When an O atom (bonded to 2 In, 1 Ga and 1 Zn at 1.92 to 2.18 Å) in a-InGaZnO₄ at a low density of 5.53 g/cm³ (defect-free, quenched sample 2) is calculated with HSE06 on r2SCAN geometries (remark: such values missed their lab check; a learned potential made the glass), the ¹⁷O C_Q is -2.60 MHz.

We ran r2SCAN on an O atom (bonded to 3 In and 1 Zn at 2.00 to 2.44 Å) in amorphous In-Ga-Zn oxide (In:Ga:Zn = 2:1:1) (defect-free, quenched sample 4) (remark: such values missed their lab check; a learned potential made the glass) and found that its ¹⁷O C_Q is -2.55 MHz and its EFG asymmetry parameter η is 0.46.

When an O atom (bonded to 1 In and 2 Ga; 2.27 Å from the defect) at interstitial H (charge -1; as H on metal; nearest metals Ga at 1.7 Å, In at 1.7 Å, Ga at 2.6 Å, In at 2.9 Å and In at 3.4 Å) in amorphous indium-gallium oxide (3:1 In:Ga) is calculated with r2SCAN (remark: such values missed their lab check; a learned potential made the glass; usually not the lowest form at this charge; includes a lasting rearrangement of the glass), the ¹⁷O C_Q is 4.35 MHz and the EFG asymmetry parameter η is 0.74.

We ran r2SCAN on an O atom (bonded to 2 In and 1 Ga; to 3 In and 1 Ga without the defect; 2.87 Å from the defect) at an O vacancy (charge +2; the missing O was bonded to 1 In and 2 Ga; nearest metals Ga at 2.1 Å, In at 2.4 Å, Ga at 2.6 Å, In at 3.3 Å and In at 3.3 Å) in amorphous In-Ga oxide (In:Ga = 2:1) (remark: such values missed their lab check; a learned potential made the glass) and found that its ¹⁷O C_Q is -3.45 MHz and its EFG asymmetry parameter η is 0.89.

We ran HSE06 on r2SCAN geometries on an O atom (bonded to 2 In and 1 Zn; to 3 In and 1 Zn without the defect; 2.57 Å from the defect) at an O vacancy holding one H (charge -1; as H on metal; the missing O was bonded to 1 In, 1 Ga and 2 Zn; nearest metals Ga at 1.7 Å, Zn at 2.1 Å, In at 2.5 Å, Zn at 2.9 Å and Zn at 3.5 Å) in a-InGaZnO (In:Ga:Zn = 4:2:3) (remark: such values missed their lab check; a learned potential made the glass; it may ionize in a larger cell; metals trap two of the electrons, and in HSE06 such forms are almost never as stable as charge +1) and found that its ¹⁷O C_Q is 4.63 MHz.

We ran HSE06 on r2SCAN geometries on an O atom (bonded to 4 Ga; 3.27 Å from the defect) at an O vacancy (charge +2; the missing O was bonded to 3 Ga; nearest metals Ga at 1.7 Å, Ga at 2.0 Å, Ga at 2.0 Å, Ga at 3.0 Å and Ga at 3.5 Å) in amorphous Ga₂O₃ (a-Ga₂O₃) (remark: such values missed their lab check; a learned potential made the glass; includes a lasting rearrangement of the glass) and found that its ¹⁷O C_Q is 3.48 MHz.

We ran r2SCAN with semicore states on an O atom (bonded to 3 In at 2.04 to 2.12 Å) in a-InGaZnO (In:Ga:Zn = 5:1:3) (defect-free, quenched sample 2) (remark: such values missed their lab check; a learned potential made the glass) and found that its ¹⁷O C_Q is 4.79 MHz.

We ran r2SCAN on an O atom (neighbours Ga at 1.93 Å (which has 6 O), Ga at 1.99 Å (5 O), Ga at 2.16 Å (5 O), Ga at 2.20 Å (3 O); 2.96 Å from the defect) at an O vacancy holding one H (charge -1; as H on metal; the missing O was bonded to 1 In and 3 Ga; nearest metals Ga at 1.5 Å, Ga at 2.1 Å, Ga at 2.1 Å, In at 2.3 Å and In at 3.5 Å) in amorphous indium-gallium oxide (1:5 In:Ga) (remark: such values missed their lab check; a learned potential made the glass; metals trap two of the electrons, and in HSE06 such forms are almost never as stable as charge +1) and found that its ¹⁷O C_Q is -3.31 MHz and its EFG asymmetry parameter η is 0.22.